Calculated properties

added hydrogen atom in amorphous Ru72B28, mean over cells by r2SCAN meta-GGA (remark: this method missed its lab check on diffusion barriers; a learned potential made the glass) => ZPVE correction to the minimum-site solution energy, H2 gas reference 0.01 eV, zero-point energy correction to the activation energy for permeation, H2(g) reference 0.06 eV, zero-point energy correction to the activation energy for diffusion 0.05 eV
a-ZrO2 on a-Al2O3, O atom (bonded to 3 Zr at 1.99 to 2.64 Å; 1.6 Å from the defect's centre; 3.4 Å into the amorphous ZrO2 from the interface) at an O vacancy (charge +2; 4.2 Å into the amorphous ZrO2 from the interface) in a stack by PBEsol ΔSCF on HSE06 geometries (remark: atoms' shifts narrowly missed their lab check; one small model of the interface; includes a wider rearrangement of the stack; atoms move off their sites) => O 1s binding energy shift with respect to the same atom without the defect 0.08 eV, O 1s binding-energy shift excluding final-state screening, vs. the same atom with no defect 0.27 eV, core-hole screening contribution to the O 1s shift with respect to the same atom in the absence of the defect -0.19 eV
α-Al2O3 (R-3c, No. 167), Te substituting for O, net spin 0 μB at charge 0 and 1 μB at charge -1 by r2SCAN meta-GGA (remark: one charge is never the lowest (negative U); one vibration describes it poorly; one charge would lose its carrier to a band; from an extrapolated curve; such values missed their lab check) => Huang–Rhys S of the final charge state -1 after a vertical transition at the geometry of charge state 0 92
bare Ru(0001), C atom (in C4H9S; bonded to 2 H and 2 C; one of 2 alike) of reacted BuSH (split into C4H9S (on Ru) and H (on Ru)), coverage 0.99 per nm² by PBEsol ΔSCF on r2SCAN+rVV10 geometries (remark: not checked against measurements; other products may be lower) => core-level C 1s binding-energy shift (relative to C bonded to 2 H and 2 C in gaseous BuSH, the lower in binding energy of 2 such, after adding the adsorbate-free surface's work function) -1.12 eV
aminated monoclinic HfO2(001), with 3.8 bridging NH2 and 3.8 bridging OH per nm², recoil ejection of O from the surface, kick along the outward normal to the O atom, which has 3 O-Hf bonds to the surface and lies 2.63 Å below the highest atom, 1.06 nm² cell at 0 K, one trajectory after a recoil of 12.42 eV by r2SCAN molecular dynamics => atomic-sphere magnetic moment of the O at t = 42.02 fs 0.95 μ_B, atomic-sphere magnetic moment of the O at t = 51.02 fs 1.06 μ_B, atomic-sphere magnetic moment of the O at t = 63.02 fs 1.17 μ_B, atomic-sphere magnetic moment of the O at t = 75.02 fs 1.24 μ_B
gas-phase reaction CoCp(CO)2 + SiH(OSiH3)3 → CoH(CO)2 + Si(OSiH3)3(cyclo[CHCHCHCHCH]), second reactant: a molecular model of a hydride; surface modeled: silica by r2SCAN-D4//ωB97X-D3(BJ) (remark: not checked against measurements; the saddle lies below the separated products; spin-contaminated) => H(TS) − H(separated reactants) at 298 K on the singlet (S = 0) surface 197.4 kJ mol⁻¹
amorphous In-Ga-Zn oxide (In:Ga:Zn = 2:3:1), O atom (of a hydroxyl; neighbours Ga at 2.10 Å (which has 6 O), In at 2.29 Å (6 O), Zn at 2.32 Å (5 O); H at 0.989 Å; 0.99 Å from the defect) at interstitial H (charge +1; as a hydroxyl; nearest metals Ga at 2.5 Å, Zn at 2.6 Å, Zn at 2.8 Å, In at 2.9 Å and In at 2.9 Å), 1 eV broadening, energy scale calibrated to ZnO's measured peak by LAK with a full core hole on r2SCAN geometries (remark: not checked against measurements; a learned potential made the glass) => X-ray absorption cross-section σ at O K-edge peak 1 of 2 1.13 Mb, O K-edge XAS peak cross-section (peak 2 of 2) 1.31 Mb
polar orthorhombic (Pca21) Hf0.5Zr0.5O2 with Sr on 3.12% of the cation sites and compensating vacancies on 1.56% of the O sites, clamped to the polar phase's (111) plane at 0% biaxial strain, in its own lowest orientation, one quasi-random Zr16Hf15SrO63 cell by r2SCAN+rVV10 => mean Bader net atomic charge on strontium 1.59 e, mean Bader net atomic charge on hafnium 2.73 e, mean Bader net atomic charge on zirconium 2.69 e, mean Bader net atomic charge on oxygen -1.36 e
N-Si2 dangling bond near the polar Al0.25Ga0.75N/Si3N4 interfaces, 2.4 Å into the amorphous Si3N4 from interface 2, the N face, (000-1), of Al0.25Ga0.75N against Si3N4, total charge 0, reaction: N-H + H′2 → N-H′ + HH′ by RPBE (remark: one path at one site in one model; an end point may not be fully relaxed; more than one step, with one saddle converged; the path dips below its end; not checked against measurements) => activation energy for the reverse reaction, E_a,r 1.15 eV
reaction Pt(CH3)2(cod)(g) + 2 HCHO(g) → Pt(s) + 5 C2H2(g) + 2 CO(g) + 6 H2(g), cod: 1,5-cyclooctadiene by CCSD(T) with measured sublimation enthalpies => ΔH_rxn(298 K) 10.55 eV
a 6-atom Nb cluster on Mo(110), lowest form found, unreacted with the surface by DFT (PBEsol) (remark: the same calculation in r2SCAN+rVV10 missed its lab check; the program warned about an electronic state) => binding energy per atom relative to free atoms (positive = bound) 7.51 eV
adsorbate-free Ag(111), C atom (in C2H5Zn; bonded to 2 H, C and Zn) of the adsorbed product of the step ZnEt2 → ZnEt* + Et*, coverage 0.87 per nm² by RPBE ΔSCF on r2SCAN+rVV10 geometries (remark: not checked against measurements; the product may have lower forms) => core-level C 1s binding-energy shift (relative to C bonded to 2 H, C and Zn in gaseous ZnEt2, after adding the adsorbate-free surface's work function) -1.83 eV
amorphous In-Zn oxide (In:Zn = 2:1), O atom (neighbours Zn at 1.98 Å (which has 3 O), Zn at 2.09 Å (5 O), In at 2.20 Å (6 O), In at 2.23 Å (5 O); 2.45 Å from the defect) at an O vacancy (charge 0; the missing O was bonded to 3 In and 1 Zn; nearest metals In at 1.7 Å, Zn at 1.8 Å, In at 2.2 Å, In at 3.0 Å and In at 3.3 Å) by LAK with a full core hole on r2SCAN geometries (remark: such values missed their lab check; a learned potential made the glass; it may ionize in a larger cell) => O K-edge NEXAFS onset shift referenced to the same atom without the defect -0.33 eV, ΔE_centroid (O K-edge XAS, relative to the same atom without the defect) -0.43 eV
low-density amorphous InGaZnO4 (5.24 g/cm³), O vacancy with one H 3.9 Å away (charge 0; as H on metal; the missing O was bonded to 1 In, 2 Ga and 1 Zn; the metals nearest to the vacant site are In at 2.0 Å, Zn at 2.3 Å, Zn at 2.4 Å, In at 2.6 Å and Zn at 3.5 Å) by HSE06 on r2SCAN geometries (remark: not checked against measurements; a learned potential made the glass; it may ionize in a larger cell; this form is never the stable one in HSE06) => RMS field spread σ_B of the whole In, Ga and H EPR hyperfine pattern about its center of gravity 370.8 mT, RMS field spread σ_B of the whole In, Ga and H EPR hyperfine pattern about its center of gravity (largest single-nucleus contribution excluded) 59.9 mT, spin PR (fraction of the ~170-atom supercell) 0.044
H3O⁺-assisted hydrolysis of SiF3–OSiH3 (a cluster mimicking SiO2) at the Si–O bond in water, 4 further explicit waters, etchant at 1 mol/L, associative path by PBE0-D3(BJ)/SMD//B3LYP-D4 (remark: this method missed its lab check; probably too high, as the hydronium must stay beside the bond) => activation free energy at 25 °C (largest rise from the reactants or any earlier minimum) 53.9 kJ mol⁻¹, log10 k (Eyring, per bond, k in s⁻¹, 25 °C, 1 M etchant) 3.4
elementary step H2* → 2 H* on the Al-terminated (110) surface of Al3Ti bearing 17.1 preadsorbed Al per nm², 1.4 nm² cell by r2SCAN+rVV10//rev-vdW-DF2 (remark: the same calculation in rev-vdW-DF2 missed its lab check on clean surfaces' barriers; DFT didn't follow the whole path; the clean surface's value is doubtful; it binds differently on the clean surface) => coverage-induced shift of the transition-state energy from its clean-surface value, both relative to the gas phase 0.62 eV
amorphous GaZnO_x (Ga/Zn = 5/1), H atom (neighbours Ga at 1.53 Å (which has 4 O); nearest O at 2.48 and 2.79 Å) at an O vacancy holding two H (charge 0; as two H on metals; the missing O was bonded to 3 Ga; nearest metals Ga at 1.9 Å, Ga at 2.1 Å, Ga at 2.6 Å, Ga at 3.0 Å and Ga at 3.4 Å) by HSE06 on r2SCAN geometries (remark: such values missed their lab check, which had only other elements; a learned potential made the glass) => ²H quadrupole coupling constant C_Q 0.081 MHz, EFG asymmetry parameter η 0.02
monoclinic ZrO2 (P21/c), F on O's site next to Y on Zr's site, charge -1, spin 1/2, on the O site with 3 Zr at a mean 2.09 Å, about C1 symmetry by DD-PBE0 on HSE06 geometries => total net spin on fluorine atoms 0.01 electrons, total net spin on oxygen atoms 0.30 electrons, total net spin on yttrium atoms 0.00 electrons, total net spin on zirconium atoms 0.69 electrons
the aqueous cleavage of the Al-P bond of AlCl2(H2O)-PH2 (a cluster model of AlP) by HCl, 3 further explicit waters, etchant at 1 mol/L, its parts already together, a path on which the metal first binds the new group by ωB97M-V/SMD//B3LYP-D4 (remark: this method missed its lab check; the metal has fewer neighbors than in many solids, so may react far more easily than its film; the metal may hold too few waters; ωB97M-V's barriers on metals are below measured ones) => activation free energy at 25 °C (largest rise from the reactants or any earlier minimum) 52.4 kJ mol⁻¹, log10 of the Eyring rate constant per bond (s⁻¹) at 25 °C and 1 M preassociated etchant 3.6
Si dangling bond (backed by two Si and one O) with added F near the interface of Al-doped HfO2/SiO2 on Si(001), 0.5 Å into the Si from interface 4, the lower (001) face of Si against SiO2 by r2SCAN meta-GGA (remark: one site in one model; the site was built around H, so may be tight; a lower structure may be missing; not checked against measurements) => energy gain on capture of a free F atom (positive if bound) without change of the charge state 0 6.36 eV, binding energy referenced to a single F atom in vacuum (p-type limit with E_F at the Si VBM, positive for exothermic binding) 6.36 eV, dissociation energy to release a free F atom with the Fermi level at midgap of Si (positive if bound) 6.36 eV, BE relative to gas-phase atomic F (E_C − E_F = 0 in Si, positive = favorable binding) 6.36 eV
bond-breaking step (CH3)3CNH2* → CH3C(CH2)(CH3)NH2* + hydrogen adatom on iridium (111) with a preadsorbed CO density of 7.8 nm⁻², 1.03 nm² cell by harmonic transition-state theory on r2SCAN+rVV10//rev-vdW-DF2 (remark: the same calculation in rev-vdW-DF2 missed its lab check on clean surfaces' barriers; the layer rearranges into a higher form than its reference, and a lower one may exist; may be too fast, as any rise to the separated fragments isn't counted) => log10(k_f/s⁻¹) at 200 °C 1.7, log10(k_f/s⁻¹) at 300 °C 3.6, log10(k_f/s⁻¹) at 400 °C 4.9, log₁₀ of the reaction probability per gas-surface collision at 300 °C, without blocking by the layer -5.1
luzonite Ga3AlAs4 (P-43m), Li on Al's site, an ordered alloy, with the pure elements as reservoirs by rev-vdW-DF2 with HSE06 band edges (remark: not checked against measurements) => defect formation energy at mid-gap 0.91 eV, stable charge state q at midgap E_F -2 e
amorphous SiO2 with 4.1 OH per nm², band of the symmetric N-C stretch of CH3 bonded to N (one mode per cell) at the reacting site before the step O-H* + O-SiMe2(NMe2)* → (O)2SiMe2* + HNMe2 (earlier: SiMe2(NMe2)2 binds at O-H and loses NMe2 as HNMe2), 1.5 nm² cell by DFT (PBEsol) (remark: not checked against measurements; one small patch, and a learned potential made the glass) => IR intensity per cell with the field normal to the surface 0.1 km/mol
a shorted capacitor of polar (Pca21) Hf0.5Zr0.5O2 (111) between Ir(111) electrodes, 6 cation planes thick, ordered alloy, fcc Ir strained to fit the film, abrupt single-domain model, polarization counted from cubic fluorite, with 1/2 O added for each outermost cation at its top interface, at the top electrode by r2SCAN+rVV10 (remark: this method missed its lab check; includes any change in the interface's bonding) => change in electron Schottky barrier height on polarization reversal (P away from minus toward the electrode) 0.28 eV, λ_eff 0.039 Å